DFT results

## TiSnO3 (space group P-1, no. 2)
r2SCAN+rVV10 results
lattice constant a: 5.061 Å
lattice constant b: 5.061 Å
lattice constant c: 7.445 Å

## Ir8Mg, (110)-cut slab, approx. thickness: 12 Å, orientation: {100} (parent cubic basis)
GGA-PBEsol results
lattice constant a: 3.847 Å
lattice constant b: 11.53 Å
mean distance to the nearest neighbour: 2.646 Å
height between the outermost atoms: 9.424 Å

## L12 Ru3Nb, lithium substitutional on niobium (Li_Nb), 1 out of 8
r²SCAN results
lattice constant a: 3.858 Å
mean distance from the doped site to its 12 nearest neighbours: 2.670 Å
change in volume per atom: -1.026 %

## AlZr6Mg (space group P4/mmm, no. 123), manganese substitutional on magnesium (Mn_Mg), 1 out of 4
r²SCAN results
lattice constant a: 4.424 Å
lattice constant c: 8.821 Å
mean distance from the doped site to its 12 nearest neighbours: 3.125 Å
change in volume per atom: -0.555 %

## HfZr4TiN6 (space group Pm), O substituting for N (next to 2 Ti and 4 Zr), 1 in 12
r²SCAN results
lattice constant a: 5.550 Å
lattice constant b: 3.204 Å
lattice constant c: 7.835 Å
mean distance from the doped site to its 6 nearest neighbours: 2.341 Å
change in volume per atom: 0.208 %

## Cu2BaP2 (space group Cmme, no. 67), tellurium substitutional on phosphorus (Te_P) (4-fold site), 1 out of 12
r²SCAN results
lattice constant a: 6.169 Å
lattice constant b: 6.131 Å
lattice constant c: 9.887 Å
mean distance from the doped site to its 4 nearest neighbours: 2.647 Å
change in volume per atom: 2.417 %

## rock-salt lead selenide (space group Fm-3m, no. 225), sodium substitutional on lead (Na_Pb), 1 out of 16
r²SCAN results
lattice constant a: 6.147 Å
mean distance from the doped site to its 6 nearest neighbours: 3.057 Å
change in volume per atom: -1.510 %

## AgRhLa2Mg4 (space group Amm2, no. 38), calcium substitutional on lanthanum (Ca_La) (13-fold site), 1 out of 8
r²SCAN results
lattice constant a: 8.269 Å
lattice constant b: 4.470 Å
lattice constant c: 10.45 Å
mean distance from the doped site to its 13 nearest neighbours: 3.424 Å
change in volume per atom: -0.564 %